First-principles data

Q: What does r2SCAN + Landauer transport give for W at the symmetric tilt GB in hcp Ru with boundary plane (10-11) and tilt axis [1-210] (taking the place of ruthenium atoms, 1.52 solute atoms per square nanometre) (remark: this method missed its lab check on pure metals' clean boundaries; may not be converged)?
A: The specific resistance added to the clean boundary's is 0.042 fΩ m², the specific resistance is 0.327 fΩ m², the mean electron reflection probability is 34.7 % and the Landauer conductance per area is 1.061 ×10¹⁵ S/m².

Task: estimate the r2SCAN + Landauer transport result for Ni at the [1-10]-tilt Σ3 (111) symmetric grain boundary in bcc W (interstitial occupancy, solute areal density of 5.75×10¹⁴ cm⁻²) (remark: this method missed its lab check on pure metals' clean boundaries; may not be converged).
Answer: specific resistance added to the clean boundary's -0.48 fΩ m², specific resistance 0.994 fΩ m², mean electron reflection probability 45.6 % and Landauer conductance per area 0.4591 ×10¹⁵ S/m²

Task: estimate the LAK + Landauer transport result for O-doped Σ5 (310)[001] symmetric tilt grain boundary in fcc Rh (interstitial occupancy, solute areal density of 1.09×10¹⁴ cm⁻²) (remark: the same calculation in r2SCAN missed its lab check on pure metals' clean boundaries; may not be converged).
Answer: specific resistance added to the clean boundary's 0.008 fΩ m², specific resistance 0.510 fΩ m², mean electron reflection probability 54.9 % and Landauer conductance per area 1.075 ×10¹⁵ S/m²

Task: estimate the r2SCAN + Landauer transport result for Si at the Σ3(112)[1-10] symmetric tilt GB in fcc Ir (taking the place of iridium atoms, 1.38 solute atoms per square nanometre) (remark: this method missed its lab check on pure metals' clean boundaries; may not be converged).
Answer: specific resistance added to the clean boundary's 0.068 fΩ m², specific resistance 0.643 fΩ m², mean electron reflection probability 56.2 % and Landauer conductance per area 0.8736 ×10¹⁵ S/m²

Q: What does LAK + Landauer transport give for W at the Σ11 (113) symmetric tilt boundary about [1-10] in fcc Cu (taking the place of copper atoms, 3.14 solute atoms per square nanometre) (remark: the same calculation in r2SCAN missed its lab check on pure metals' clean boundaries; may not be converged)?
A: The specific resistance added to the clean boundary's is 1.02 fΩ m², the specific resistance is 1.09 fΩ m², the mean electron reflection probability is 55.1 % and the Landauer conductance per area is 0.5075 ×10¹⁵ S/m².

Task: estimate the PBEsol + Landauer transport result for S at the Σ5 symmetric tilt GB in bcc Mo with boundary plane (310) and tilt axis [001] (interstitial occupancy, solute areal density of 3.19×10¹⁴ cm⁻²) (remark: the same calculation in r2SCAN missed its lab check on pure metals' clean boundaries; the solute changed the boundary's structure; may not be converged).
Answer: specific resistance added to the clean boundary's 0.238 fΩ m², specific resistance 0.876 fΩ m², mean electron reflection probability 52.6 % and Landauer conductance per area 0.6004 ×10¹⁵ S/m²

Q: What does r2SCAN + Landauer transport give for S-for-Ni substitution at the (110) twin boundary of MnP-structure NiSi (segregant areal density 2.94 nm^-2) (remark: this method missed its lab check on pure metals' clean boundaries; may not be converged)?
A: The specific resistance added to the clean boundary's is 0.71 fΩ m², the specific resistance is 1.88 fΩ m², the mean electron reflection probability is 53.3 % and the Landauer conductance per area is 0.2829 ×10¹⁵ S/m².

Task: estimate the r2SCAN + Landauer transport result for θ-CuAl2 symmetric tilt grain boundary (101)[010] with substitutional Cu on Al sites (segregant areal density 1.08 nm^-2) (remark: this method missed its lab check on pure metals' clean boundaries; a lower structure of the clean boundary exists; may not be converged).
Answer: specific resistance added to the clean boundary's -0.024 fΩ m², specific resistance 0.645 fΩ m², mean electron reflection probability 38.6 % and Landauer conductance per area 0.5991 ×10¹⁵ S/m²

Q: What does r2SCAN + Landauer transport give for interstitial B at the Σ5 (310)[001] symmetric tilt grain boundary in CsCl-type RuAl (1.18 solute atoms per nm²) (remark: this method missed its lab check on pure metals' clean boundaries; may not be converged)?
A: The specific resistance added to the clean boundary's is -0.32 fΩ m², the specific resistance is 2.07 fΩ m², the mean electron reflection probability is 73.0 % and the Landauer conductance per area is 0.3528 ×10¹⁵ S/m².

Q: What does r2SCAN + Landauer transport give for the O-decorated Σ3(111)/[1-10] coherent twin GB in fcc-Al (interstitial occupancy, solute areal density of 1.21×10¹⁴ cm⁻²) (remark: this method missed its lab check on pure metals' clean boundaries; the solute hardly binds there; the solute's site lies off the boundary plane; may not be converged)?
A: The specific resistance added to the clean boundary's is 0.052 fΩ m², the specific resistance is 0.187 fΩ m², the mean electron reflection probability is 20.8 % and the Landauer conductance per area is 1.108 ×10¹⁵ S/m².

Task: estimate the PBEsol + Landauer transport result for Si substituting for Ti at the (113) twin boundary in C54 TiSi2 (1.4 solute atoms per nm², with a the shortest axis and c the longest) (remark: the same calculation in r2SCAN missed its lab check on pure metals' clean boundaries; may not be converged).
Answer: specific resistance added to the clean boundary's 0.37 fΩ m², specific resistance 2.02 fΩ m², mean electron reflection probability 54.9 % and Landauer conductance per area 0.2711 ×10¹⁵ S/m²

Q: What does PBEsol + Landauer transport give for P substituting for Al at the Σ11 (113)[1-10] symmetric tilt grain boundary in L12 Al3Sc (segregant areal density 1.81 nm^-2) (remark: the same calculation in r2SCAN missed its lab check on pure metals' clean boundaries; may not be converged)?
A: The specific resistance added to the clean boundary's is -0.050 fΩ m², the specific resistance is 1.67 fΩ m², the mean electron reflection probability is 49.0 % and the Landauer conductance per area is 0.2939 ×10¹⁵ S/m².

Task: estimate the PBEsol + Landauer transport result for Ti substituting for Ni at the Σ5 (310)[001] symmetric tilt grain boundary in CsCl-type NiAl (1.29 solute atoms per nm²) (remark: the same calculation in r2SCAN missed its lab check on pure metals' clean boundaries; what a magnetic solute adds depends strongly on the functional; the functionals differ on the solute's moment; may not be converged; its magnetic state is unsure).
Answer: specific resistance added to the clean boundary's 0.405 fΩ m², specific resistance 0.961 fΩ m², mean electron reflection probability 49.2 % and Landauer conductance per area 0.5116 ×10¹⁵ S/m²